compound	space group	case	functional	remark	result
otherwise H-passivated Si(001)-(2×1) surface	-	band of the twist of GeH2 bonded to two Si (mixed with the wag of GeH2 bonded to two Si; one mode per cell) at the reacting site before the step Cl* + H* → HCl(g) (with one atom from each of two neighbouring top atoms that aren't dimerised (SiH-Cl and GeH-H); each site atom also has an outer H), 2.4 nm² supercell	GGA-PBEsol	-	harmonic wavenumber 556 cm-1
SiO2(101) (α-cristobalite, 4.9 single silanols/nm²)	-	band of the antisymmetric Mo-Cl stretch of Cl bonded to Mo (one mode per cell) at the reacting site after the step O-MoCl4* + H2O + H2O → O-MoCl3(OH)* + HCl + H2O (earlier: MoCl5 binds at O-H and loses Cl as HCl), 1.6 nm² supercell	GGA-PBEsol	such values missed their lab check in r2SCAN+rVV10; the product may have lower forms; less sure, as it couples to atoms that were held	harmonic wavenumber 376 cm-1
β-Si3N4(0001) with 6.0 NH2 and 6.0 NH per nm²	-	band of the free N-H stretch of hydrogen-bonded NH2 bonded to Hf and Si (one mode per cell) at the reacting site after the step N-H* + Hf(OMe)4 → N-Hf(OMe)3* + MeOH, 1.5 nm² cell	GGA-PBEsol	such values missed their lab check in r2SCAN+rVV10; the product may have lower forms	harmonic wavenumber 3402 cm-1
α-alumina	R-3c, #167	carbon atom occupying an oxygen lattice site next to copper at an interstitial site (C(O)–Cu(i)), charge -1, C1 symmetry, local vibrational mode: the highest of 2	r²SCAN	its lab check passed, but had no case like this	harmonic wavenumber 1033 cm-1; harmonic wavenumber (¹³C in place of ¹²C at the defect's C) 1000 cm-1
hafnium oxide	Pca21, #29	carbon atom occupying an oxygen lattice site next to hydrogen at an interstitial site (C(O)–H(i)), charge -3, at a 4-fold site of O, C1 symmetry, local vibrational mode: the highest of 4	HSE06 at r2SCAN's lattice	-	harmonic wavenumber 1514 cm-1
gaseous POCl⁺	-	doublet, cation of: chlorooxophosphorus	ωB97X-D3(BJ)	-	harmonic wavenumber (mode 1 of 3 in ascending order) 265 cm-1; harmonic wavenumber (mode 2 of 3 in ascending order) 595 cm-1; harmonic wavenumber (mode 3 of 3 in ascending order) 1294 cm-1
gallium nitride	-	beryllium atom occupying a gallium lattice site next to an oxygen atom occupying a nitrogen lattice site (Be(Ga)–O(N)), charge 0, C3v symmetry, local vibrational mode: the highest of 4, 2-fold degenerate	PBEsol at r2SCAN's lattice	may lie within the host's longitudinal optical band	harmonic wavenumber 733 cm-1